Q: What does rev-vdW-DF2 give for the reaction Ir(acac)(CO)2* → Ir(CH3C(O)CHC(CH2)O)(CO)2* + H* on Si-terminated IrSi(011) (axes b < a < c) (acac: acetylacetonate) (remark: this method missed its lab check)?
A: The Ea from the adsorbed reactant is 0.45 eV and the transition-state energy referenced to the vapor-phase reactant is -2.32 eV.

Q: What does RPBE//rev-vdW-DF2 give for Mo(NH)I₄* + H* → Mo(NH)I₃* + HI* on the Mo/N-terminated β-Mo₂N(001) surface (remark: this method puts whole depositions too far uphill; a pose with a barely broken bond is lower; close to its periodic image, so may depend on the cell's size; the program warned about an electronic state)?
A: The energy change of the surface reaction, each species adsorbed on its own is 0.87 eV.